Relaxed structures from a DFT study of C on N's site next to S on N's site in AlN (P63mc)

They can include metastable forms, forms that only their symmetry keeps from distorting, and reference structures, such as a clean host or a free molecule. Many lattices were held, and may come from another functional. Learned potentials proposed many of the starting structures, and made any amorphous part.

A supercell with the defect (80 Al, 1 C, 78 N and 1 S atoms, charge +1, net moment 1 μB), relaxed in HSE06:
160
Lattice="-12.4285 0 0 6.2142 -5.3817 9.9579 -1.5536 13.4542 0" pbc="T T T"
Al -12.416 1.804 0.026
Al -9.323 1.79 0.001
Al -6.219 1.795 0.003
Al -3.125 1.81 0.029
Al -4.661 4.486 0.001
Al -1.552 4.486 0.005
Al -3.103 7.169 0.001
Al -4.662 9.844 0.021
Al -1.554 9.846 0.028
Al -12.42 12.568 0.025
Al -9.329 12.563 0.007
Al -6.235 12.571 0.022
N -10.88 -0.891 1.91
N -7.77 -0.897 1.902
N -4.657 -0.886 1.909
N -1.557 -0.897 1.886
N -9.323 1.788 1.899
N -6.213 1.788 1.901
N -3.107 1.8 1.914
N 0.002 1.794 1.911
N -10.87 4.473 1.891
N -7.762 4.456 1.877
N -4.657 4.483 1.9
N -1.548 4.486 1.905
N -9.28 7.199 1.933
N -6.178 7.185 1.87
N -3.096 7.177 1.898
N 0 7.184 1.891
N -10.895 9.885 1.876
N -7.739 9.893 1.873
N -4.655 9.865 1.909
N -1.554 9.865 1.912
Al -7.691 6.242 2.404
Al -10.867 6.279 2.376
Al -9.312 9.055 2.406
Al -10.874 0.9 2.502
Al -7.768 0.897 2.492
Al -4.659 0.903 2.5
Al -1.556 0.895 2.493
Al -9.316 3.577 2.494
Al -6.204 3.576 2.488
Al -3.103 3.593 2.5
Al -0.004 3.585 2.503
Al -4.643 6.277 2.484
Al -1.552 6.278 2.496
Al -6.209 8.972 2.481
Al -3.106 8.967 2.498
Al -0.001 8.976 2.502
Al -10.881 11.673 2.493
Al -7.762 11.678 2.49
Al -4.661 11.662 2.49
Al -1.56 11.664 2.492
N -7.698 6.25 4.292
N -9.308 9.05 4.294
N -9.325 -1.786 4.388
N -6.207 -1.778 4.388
N -3.112 -1.796 4.389
N -0.011 -1.784 4.389
N -7.762 0.89 4.39
N -4.656 0.901 4.395
N -1.566 0.884 4.39
N 1.552 0.894 4.396
N -0.022 3.55 4.396
N -9.308 3.554 4.394
N -6.208 3.579 4.388
N -3.106 3.588 4.398
C 1.491 6.242 4.404
N -4.659 6.274 4.382
N -1.589 6.281 4.39
Al -9.264 7.212 4.442
N -6.221 8.967 4.385
N -3.115 8.973 4.394
N -0.021 8.999 4.399
Al -7.768 -0.898 4.975
Al -4.655 -0.887 4.977
Al -1.563 -0.901 4.982
Al 1.546 -0.898 4.975
Al -9.313 1.772 4.983
Al -6.211 1.786 4.977
Al -3.106 1.795 4.982
Al -0.014 1.766 4.979
Al 1.545 4.399 5
Al -7.765 4.474 4.955
Al -4.659 4.482 4.974
Al -1.553 4.487 4.981
Al -6.201 7.172 4.957
Al -3.125 7.181 4.974
Al -0.073 7.211 5.005
Al -7.76 9.889 4.96
Al -4.667 9.867 4.976
Al -1.571 9.884 4.983
Al 1.547 9.875 4.962
S -9.356 7.161 6.737
N -3.117 -3.592 6.876
N -0.01 -3.582 6.883
N -6.198 -3.545 6.87
N 3.079 -3.542 6.872
N -7.769 -0.898 6.879
N -4.646 -0.885 6.881
N -1.562 -0.907 6.883
N 1.538 -0.888 6.873
N -6.203 1.769 6.882
N -3.103 1.794 6.889
N -0.017 1.761 6.88
N 3.11 1.783 6.883
N -7.745 4.437 6.867
N 1.52 4.404 6.906
N -4.661 4.482 6.883
N -1.559 4.486 6.889
N -6.183 7.17 6.867
N -3.124 7.187 6.872
N -0.081 7.188 6.909
Al -6.195 -1.753 7.466
Al -3.109 -1.803 7.464
Al -0.005 -1.792 7.467
Al 3.083 -1.751 7.467
Al -7.767 0.892 7.469
Al -4.647 0.896 7.476
Al -1.563 0.878 7.473
Al 1.55 0.895 7.464
Al -6.194 3.545 7.459
Al -0.037 3.531 7.472
Al -3.109 3.584 7.47
Al 3.11 3.566 7.481
Al -7.554 6.14 7.549
Al 1.292 6.126 7.545
Al -4.636 6.279 7.465
Al -1.614 6.282 7.478
Al -6.217 8.971 7.469
Al -3.115 8.977 7.468
Al -0.016 8.985 7.483
Al 3.099 9.233 7.552
N -4.669 -4.487 9.368
N -1.557 -4.484 9.368
N 1.555 -4.478 9.378
N 4.657 -4.462 9.394
N -6.214 -1.792 9.366
N -3.11 -1.803 9.361
N 0.005 -1.797 9.364
N 3.108 -1.789 9.368
N -4.649 0.9 9.392
N -1.55 0.89 9.38
N 1.562 0.894 9.361
N 4.665 0.894 9.367
N -6.219 3.586 9.358
N -3.108 3.594 9.378
N -0.004 3.582 9.364
N 3.111 3.585 9.377
N -7.755 6.265 9.392
N -4.667 6.286 9.362
N -1.565 6.287 9.371
N 1.524 6.263 9.39
Al -4.656 -0.908 9.947
Al -1.553 -0.917 9.941
Al -6.22 1.796 9.947
Al 0.015 1.79 9.941
Al -4.674 4.493 9.942
Al -1.544 4.496 9.943
Al 3.097 7.173 9.948
Al -3.09 1.802 9.952
